{"formula": "PdV2Te6", "sg": "C2/m", "xc": "r2SCAN+rVV10", "largest spin moment within a sphere [μB]": 1.76}